Computed values

Within GGA-PBE, La2O2(TeO3) (P21, #4) is found to have a formation energy from the elements of -2.60 eV per atom.
CaBiO2Br (P21/m, #11) was studied in vdW-DF3-opt2, where its V/N equals 20.9 Å^3/atom.
Within r²SCAN, CsMnCu3Au4 (Cm, #8) is found to have an incompressibility of 71 GPa.
Within GGA-PBEsol, Li2LaPd2 (I4/mmm, #139) is found to have a formation energy from the elements of -0.50 eV per atom.
Within HSE, ThSeS (P-62m, #189) is found to have a calculated minimum vertical gap between the valence and conduction bands of 0.92 eV.
Within r²SCAN, Ni2IrSi (I4/mcm, #140) is found to have a formation energy from the elements of -0.40 eV per atom.
Within r2SCAN+U, perovskite MnTiO3 is found to have a calculated E_gap of 2.04 eV.
Within r2SCAN+rVV10, TlCl3 (C2/m, #12) is found to have a total magnetic moment per atom of 0.00 μB per atom.